Computed values

Within PET-MAD-S 1.6 (machine-learned potential), Ga6P2AsSb3 (#156) (uniaxial [0001] strain of +2.4%) (remark: without LO-TO splitting) is found to have a top zone-centre optical mode of 343 cm-1.

Within DFT (PBEsol), wurtzite-kesterite silver zinc tin sulfide (+1.5% (001) biaxial strain) is found to have a volume of 22.6 Å^3/atom.

molybdenum mononitride (#194) was studied in AM05, where its density of states within about 0.2 eV of the Fermi energy equals 0.372 states/eV per atom.

B6N2P2SbAs (#1) was studied in DFT (PBEsol), where its reciprocal of the direction-averaged inverse hole effective mass equals 0.443 m_e, its G_VRH equals 102.1 GPa, its aggregate Young's modulus Y (VRH) equals 248.0 GPa, its VRH Poisson's ratio equals 0.215 and its polycrystalline P-wave velocity equals 8.242 km s⁻¹.

Within MACE-MPA-0 (machine-learned potential), TiRhAl (#194) (remark: without LO-TO splitting) is found to have a top zone-centre optical mode of 323 cm-1.

Cs3RbBr4 (Cmmm) (+3% uniaxial strain along [001]) was studied in HSE06+BSE, where its index of refraction n at a wavelength of 589 nm accounting for electron-hole attraction equals 1.778.

Hf3Al2B4 (R32) (-0.8% uniaxial strain along [1-100]) was studied in DFT (PBEsol) (remark: without LO-TO splitting), where its top zone-centre optical mode equals 770 cm-1.

Within DFT (r2SCAN), ThOsH6 (#166) is found to have a low-frequency dielectric constant of 47.3.